Calculated properties

With RPBE//rev-vdW-DF2, we obtain for (CH3)3CN/Mo(321) (slab cell with a surface area of 1.11 nm²) (remark: not checked against measurements) a mean formation energy per adsorbate at 0.9 per nm², referenced to CH4(g), NH3(g) and H2(g) of 2.57 eV, a mean formation energy per adsorbate at 1.8 per nm², referenced to CH4(g), NH3(g) and H2(g) of 2.60 eV, a mean formation energy per adsorbate at 2.7 per nm², referenced to CH4(g), NH3(g) and H2(g) of 2.67 eV, a mean formation energy per adsorbate at 3.6 per nm², referenced to CH4(g), NH3(g) and H2(g) of 3.07 eV and a mean formation energy per adsorbate at 4.5 per nm², referenced to CH4(g), NH3(g) and H2(g) of 3.84 eV.
Calculations on a layer of atomically adsorbed nitrogen on the Si termination of ZrSi2(021) (axis convention c < a < b) (slab cell with a surface area of 0.92 nm²) with rev-vdW-DF2 (remark: not checked against measurements; the surface itself rearranges) yield a ΔEf per adsorbate at 17.5 nm^-2 vs. N2(g), mean of -1.07 eV and a ΔEf per adsorbate at 18.6 nm^-2 vs. N2(g), mean of -1.06 eV.
Calculations on an adlayer of CHC on Mo/N-terminated β-Mo2N(001) (1.08 nm² cell) with rev-vdW-DF2 (remark: not checked against measurements; the surface itself rearranges; a forced packing, past saturation) yield an average formation energy per adsorbate at a coverage of 13.0 nm⁻², relative to gas-phase CH4 and H2 of 3.78 eV.
Calculations on NH overlayer on TiN(100) with both N and Ti exposed (slab cell with a surface area of 1.07 nm²) with rev-vdW-DF2 (remark: not checked against measurements; the surface itself rearranges; may be far too high, as forms that rebuild the surface were set aside) yield an average formation energy per adsorbate at a coverage of 7.5 nm⁻², relative to gas-phase NH3 and H2 of 0.90 eV.
Calculations on adsorbed N(CH3)2 on Si-terminated PtSi(011), with lattice axes ordered b < a < c (slab cell with a surface area of 1.58 nm²) with rev-vdW-DF2 (remark: not checked against measurements) yield a mean formation energy per adsorbate at 0.6 per nm², referenced to CH4(g), NH3(g) and H2(g) of 0.48 eV, a mean formation energy per adsorbate at 1.9 per nm², referenced to CH4(g), NH3(g) and H2(g) of 0.47 eV, a mean formation energy per adsorbate at 2.5 per nm², referenced to CH4(g), NH3(g) and H2(g) of 0.48 eV, a mean formation energy per adsorbate at 3.2 per nm², referenced to CH4(g), NH3(g) and H2(g) of 0.49 eV, a mean formation energy per adsorbate at 3.8 per nm², referenced to CH4(g), NH3(g) and H2(g) of 0.50 eV and a mean formation energy per adsorbate at 4.4 per nm², referenced to CH4(g), NH3(g) and H2(g) of 0.56 eV.
Calculations on NH/Rh(211) (slab cell with a surface area of 1.07 nm²) with optB88-vdW//rev-vdW-DF2 yield an average formation energy per adsorbate at a coverage of 0.9 nm⁻², relative to gas-phase NH3 and H2 of -0.23 eV, an average formation energy per adsorbate at a coverage of 3.7 nm⁻², relative to gas-phase NH3 and H2 of -0.17 eV, an average formation energy per adsorbate at a coverage of 5.6 nm⁻², relative to gas-phase NH3 and H2 of -0.09 eV, an average formation energy per adsorbate at a coverage of 7.5 nm⁻², relative to gas-phase NH3 and H2 of 0.06 eV, an average formation energy per adsorbate at a coverage of 9.4 nm⁻², relative to gas-phase NH3 and H2 of 0.19 eV and an average formation energy per adsorbate at a coverage of 11.2 nm⁻², relative to gas-phase NH3 and H2 of 0.33 eV.
Calculations on SiH/Ru(10-15) (slab cell with a surface area of 1.35 nm²) with r²SCAN+rVV10//rev-vdW-DF2 (remark: at best metastable in rev-vdW-DF2) yield an average formation energy per adsorbate at a coverage of 3.0 nm⁻², relative to gas-phase SiH4 and H2 of -2.61 eV and an average formation energy per adsorbate at a coverage of 14.8 nm⁻², relative to gas-phase SiH4 and H2 of -1.63 eV.
With rev-vdW-DF2, we obtain for the Cl(ad) layer on Sc/Si-terminated ScSi(010) (cell edges c < a < b) (slab cell with a surface area of 1.16 nm²) (remark: not checked against measurements; the program warned about an electronic state) a ΔEf per adsorbate at 0.9 nm^-2 vs. Cl2(g), mean of -3.42 eV, a ΔEf per adsorbate at 3.4 nm^-2 vs. Cl2(g), mean of -3.37 eV, a ΔEf per adsorbate at 5.2 nm^-2 vs. Cl2(g), mean of -3.20 eV, a ΔEf per adsorbate at 6.9 nm^-2 vs. Cl2(g), mean of -3.09 eV and a ΔEf per adsorbate at 7.7 nm^-2 vs. Cl2(g), mean of -2.92 eV.